First-principles data

Task: estimate the DFT-r2SCAN result for Al4Ga in I4/m.
Answer: average DOS within approximately ±0.2 eV of the Fermi level 0.356 states/eV per atom

Q: What does PET-OMAD-S (machine-learned potential) give for chalcopyrite CuInS2 in I-42d?
A: The second-order elastic constant C44 is 34.73 GPa, the ν_VRH is 0.360, the speed of sound (longitudinal, polycrystalline) is 4.594 km s⁻¹, the isotropic aggregate VS is 2.147 km s⁻¹ and the θD from elastic constants is 261.9 K.
When it is measured, the Debye temperature is 273 K (chalcopyrite, low-temperature limit, T to 0 K).

Q: What does DFT (LDA) give for Mg3Se2Te in Imm2, No. 44?
A: The atomic volume is 27 A^3/atom.

Q: What does DFT-PBEsol give for AlB2N3 in Imm2, No. 44 (-1% strain applied along the [010] axis) (remark: without LO-TO splitting)?
A: The highest phonon wavenumber at q = 0 (without LO–TO splitting) is 947 cm-1.

Q: What does DFT-r2SCAN give for SrCr2C2 in I4/mmm, No. 139?
A: The average DOS within approximately ±0.2 eV of the Fermi level is 0.485 states/eV per atom, the spin polarization near the Fermi level is 23.44 % and the largest single-site spin moment (m_max) is 1.820 μB.

Q: What does MN15-L give for AlTe in R3m, No. 160 (P = 4 GPa)?
A: The computed band gap Eg is 0.8 eV.

Q: What does DFT (LDA) give for Ca2SnSe3 in P-3m1, No. 164?
A: The effective mass of electrons is 0.22 m_e.

Task: estimate the DFT-r2SCAN result for Na2HgSnSeS3 in P1, No. 1.
Answer: atomic volume 28 A^3/atom

Q: What does HSE06+D3(BJ) give for HfTi2SSe5 in P3m1, No. 156 (remark: doubtful)?
A: The computed band gap Eg is 0.2 eV.

Q: What does DFT-PBEsol give for TiNi4Ga in F-43m, No. 216 (remark: without LO-TO splitting)?
A: The highest phonon wavenumber at q = 0 (without LO–TO splitting) is 436 cm-1.

Q: What does rVV10 give for PF5 in P6_3/mmc, No. 194 (remark: without LO-TO splitting)?
A: The highest phonon wavenumber at q = 0 (without LO–TO splitting) is 932 cm-1.

Task: estimate the HISS result for WPt2 in Cmcm.
Answer: computed band gap Eg 0.0 eV

Q: What does DFT-r2SCAN give for MgCN2 in R-3m, No. 166 (+2% strain applied along the [0001] axis)?
A: The atomic volume is 11 A^3/atom.

Task: estimate the DFT-r2SCAN result for Fe3PtB2 in Fmm2, No. 42.
Answer: minimum optical phonon frequency ω_min at the Γ point (imaginary modes negative) -81.18 cm-1

Q: What does BLYP give for Pt7Pd in Fm-3m, No. 225 (remark: doubtful: it includes the strain energy of another functional's geometry)?
A: The ΔHf is 0.1 eV per atom.

Q: What does PET-OMat-S (machine-learned potential) give for LaCu3Ge in Cm, No. 8?
A: The ΔHf is -0.3 eV per atom.